* clean (0001) surface of ruthenium, reaction AcOH → C2H3O2* + H* (by C-H scission; AcOH = acetic acid), 1.01 nm² supercell: r²SCAN+rVV10 C–H separation at the saddle point for the bond that breaks 1.41 Å, lower bound on the imaginary frequency of the transition state 768 cm⁻¹
* bare Mo(110), reaction Al(iBu)3 → C12H26Al* + H* (by C-H scission; Al(iBu)3 = triisobutylaluminium), 1.54 nm² cell: r²SCAN+rVV10 C–H separation at the saddle point for the bond that breaks 1.68 Å, lower bound on the imaginary frequency of the transition state 828 cm⁻¹
* clean (110) surface of tungsten, reaction Hf(NMe2)4 → C8H23HfN4* + H* (by C-H scission; Hf(NMe2)4 = tetrakis(dimethylamido)hafnium), 1.13 nm² supercell: r²SCAN+rVV10 C–H separation at the saddle point for the bond that breaks 1.48 Å, lower bound on the imaginary frequency of the transition state 1117 cm⁻¹, ΔZPE‡ relative to the separated reactants -0.11 eV
* clean (111) surface of copper, reaction IiPr → C9H15N2* + H* (by C-H scission; IiPr = 1,3-diisopropylimidazol-2-ylidene), 1.48 nm² supercell: r²SCAN+rVV10 C–H separation at the saddle point for the bond that breaks 1.69 Å, lower bound on the imaginary frequency of the transition state 915 cm⁻¹, ΔZPE‡ relative to the separated reactants -0.20 eV